{"compound": "CdZn2SSe2(100) surface", "space_group": "#119", "system": "4.0 Å thick film", "method": "r2SCAN+D4", "conduction band minimum below the vacuum level [eV]": 3.29}
{"compound": "CsCaP", "space_group": "#129", "system": "P_i^{0}, relative to the pure elements, supercell of 48 atoms", "method": "SevenNet-0 (machine-learned potential)", "remark": "doubtful", "E_f [eV]": -0.15}
{"compound": "Sc6NiGa2", "space_group": "P-62m", "system": "neutral Sc vacancy (13-fold site), 27-atom cell", "method": "HSE06 hybrid DFT", "remark": "doubtful", "cell spin magnetic moment [μ_B]": 7.006}
{"compound": "Ta2SnO6", "space_group": "C2/m", "system": "(110) surface, 10.6 Å film", "method": "r2SCAN+rVV10", "ionisation energy [eV]": 7.23}
{"compound": "CdGeTeO6(11-20) surface", "space_group": "#149", "system": "7.6 Å thick film", "method": "MACE-MPA-0 (machine-learned potential)", "surface formation energy [J m⁻²]": 1.10}
{"compound": "Sn3Ge4Si5", "space_group": "Pm", "system": "neutral Si vacancy (site 4 of 5), 24-atom cell", "method": "TPSS", "calculated energy separation between the highest filled and lowest empty states [eV]": 0.000}
{"compound": "NpCu2Ge2(100) surface", "space_group": "#139", "system": "8.0 Å thick film", "method": "EV93", "density of states within about 0.2 eV of the Fermi energy [states/eV per atom]": 1.005, "spin polarisation near the Fermi level [%]": 70.08, "largest local magnetic moment (spin contribution) [μ_B]": 4.175}
{"compound": "MnAu4Ag(110) surface", "space_group": "#123", "system": "9.5 Å thick film", "method": "HSEsol", "remark": "not the ground state", "calculated energy band gap [eV]": 0.00}
{"compound": "HfNiP(11-20) surface", "space_group": "#194", "system": "7.4 Å thick film", "method": "DFT-LDA", "work function Φ [eV]": 4.36}
{"compound": "Y2Hf2Ir3", "space_group": "R-3m", "system": "(10-11) surface, 11.7 Å film", "method": "DFT (PBEsol)", "calculated energy band gap [eV]": 0.00}
{"compound": "IrGe4", "space_group": "#15", "system": "Ir_i^{0}, simulation box of 30 atoms", "method": "WC", "remark": "doubtful: the cells may differ in a second way, such as a distortion that only some of them made, so their differences needn't come from the stated change", "density of states within about 0.4 eV of the Fermi energy [states/eV per atom]": 0.256}
{"compound": "MoTlOI4", "space_group": "#1", "system": "V_I^{0} (site 2 of 2), simulation box of 28 atoms", "method": "PBEsol+DMFT", "remark": "not the ground state", "maximum long-time d-shell magnetic moment in the paramagnetic phase [μ_B]": 1.770, "largest equal-time local magnetic moment of any d shell [μ_B]": 2.297}